Computed values

HfZrTi2Se8 [#10] by SCAN (remark: doubtful: it includes the strain energy of another functional's geometry) -> formation energy per atom -1.37 eV atom⁻¹
MgZn2O3 [#8], under uniaxial strain of +2% in the [010] direction by LAK (remark: doubtful: it includes the strain energy of another functional's geometry) -> energy relative to the unstrained structure 2.694 meV/atom
SnSi5C6 [#156], pressure: 15 GPa by PET-MAD-S 1.6 (machine-learned potential) -> volume per atom 10.5 A^3/atom
ScGaO3 [#161], -1% (0001) biaxial strain by PET-MAD-S 1.6+D3(BJ) (machine-learned potential) -> volume per atom 10.4 A^3/atom
InAlN2 [P3m1], +3.6% shear strain between [1-100] and [0001] by PBE+D3 -> electron band mass 0.12 m_0
Al8Te3Se3S2 [#6] by PBE+D3(BJ) -> formation energy per atom -0.54 eV atom⁻¹
Na6SiWO8 [P2], -1% biaxial strain in the (100) plane by r²SCAN0 -> calculated lowest direct bandgap 5.575 eV
Lu3Ru2 [#176] by PET-MAD-S 1.6 (machine-learned potential) -> volume per atom 22.1 A^3/atom
CoMo [#221] by AM05 -> total magnetic moment per atom 0.92 μB/atom
Mg4ZrSnO8 [#10] by LDA+U -> calculated VBM–CBM gap 3.40 eV
Ga2AlP2As [#156] by GGA-PBE -> a-axis length 3.947 Å, length of lattice vector c 19.34 Å, density ρ 3.859 g/cc, average distance from each atom to its closest neighbor 2.399 Å
Hf3VS8 [P-3m1], +1% biaxial strain in the (0001) plane by LDA -> total magnetic moment per atom 0.08 μB/atom
AuCu2 [#164], under uniaxial strain of -3% in the [0001] direction by LDA -> volume per atom 13.1 A^3/atom
ordered Zr0.5Hf0.5N [#123] by GGA-PBE -> density of states within about 0.2 eV of the Fermi energy 0.312 states/eV per atom, average band velocity magnitude at EF 10.12 10⁵ m/s
In2Ag3Bi2 [C2/m] by PET-OMat-S (machine-learned potential) -> polycrystalline shear modulus in the Voigt-Reuss-Hill approximation 9.20 GPa, E_Hill 26.02 GPa, Poisson's ratio (Hill) 0.414, polycrystalline P-wave velocity 2.599 km s⁻¹, transverse acoustic velocity vT in polycrystalline form 0.995 km s⁻¹, elastic-constant Debye temperature TD 115.2 K
ThCN [#12] by HSE -> calculated VBM–CBM gap 2.42 eV
LaAu3GaAl [#10] by GGA-PBE -> a-axis length 5.474 Å, unit-cell parameter b 4.511 Å, length of lattice vector c 5.588 Å, density ρ 11.23 g/cc, average distance from each atom to its closest neighbor 2.800 Å, β (conventional cell) 117.7 °
Hf4ZrTa5Si6 [#143], +1.2% (0001) biaxial strain by GGA-PBEsol -> lattice strain perpendicular to the (0001) planes -0.525 %
CdPbO2 [#99], pressure: 6 GPa by HSE06@PBE -> calculated VBM–CBM gap 1.83 eV
MgO (magnesium oxide) [#225] by AM05 -> polycrystalline shear modulus in the Voigt-Reuss-Hill approximation 124.5 GPa, E_Hill 289.1 GPa, Poisson's ratio (Hill) 0.161, polycrystalline P-wave velocity 9.394 km s⁻¹, transverse acoustic velocity vT in polycrystalline form 5.969 km s⁻¹, elastic-constant Debye temperature TD 920.0 K [measured: shear modulus 130.3 GPa (periclase, 298 K), Young's modulus 294.7 GPa (ceramic, 298 K, sample density 3.506 g/cm3), Poisson's ratio 0.185 (rock salt, 300 K, Hill average of single-crystal constants, ultrasonic pulse), longitudinal speed of sound 9.7 km/s (periclase, 298 K, isotropic aggregate (VRH)), transverse speed of sound 6.01 km/s (periclase, 298 K, isotropic average from elastic moduli), Debye temperature 936 K (periclase, from elastic constants, from room-temperature mean sound velocity)]
AlB3P4 [#25] by r²SCAN+D3(BJ) -> volume per atom 17.9 A^3/atom
SmLaSb2Te2 [P4mm], +1.5% biaxial strain in the (100) plane, other dimensions held by PET-OMat-S (machine-learned potential) -> energy relative to the unstrained structure 4.871 meV/atom, avg. in-plane stress (+ = tension) 1.647 GPa
BaSrRu2O6 [Amm2], -0.5% biaxial strain in the (010) plane by GGA-PBEsol -> volume per atom 12.3 A^3/atom
Ta3Nb3Zn4 [Amm2] by MACE-MPA-0 (machine-learned potential) (remark: without LO-TO splitting) -> ω_max(Γ) 271 cm-1
MgSiN2 (magnesium silicon nitride) [#160] by GGA-PBE (remark: doubtful: it includes the strain energy of another functional's geometry) -> formation energy per atom -0.81 eV atom⁻¹
ordered Zr0.25Ti0.75O2 [#65] by RPBE -> volume per atom 11.5 A^3/atom
Sc2GaAlO6 [#187], -3.6% biaxial (0001) strain at constant perpendicular cell length by GGA-PBEsol -> electron band mass 0.60 m_0
NbTiN2 [#156] by PET-OMat-S (machine-learned potential) (remark: without LO-TO splitting) -> ω_max(Γ) 567 cm-1
TiPdSi4 [Amm2] by LDA -> density of states within about 0.2 eV of the Fermi energy 0.608 states/eV per atom
Cs2AgAsI6 [Fm-3m], at 2 GPa by HSE06@PBE -> calculated lowest direct bandgap 1.777 eV
Nb2CN [#47], under uniaxial strain of +1.5% in the [010] direction by MACE-MPA-0 (machine-learned potential) -> energy relative to the unstrained structure 1.760 meV/atom, uniaxial stress (tension positive) 3.311 GPa
TaNbN2 [C2], +1% biaxial strain in the (010) plane by LDA -> density of states within about 0.4 eV of the Fermi energy 0.139 states/eV per atom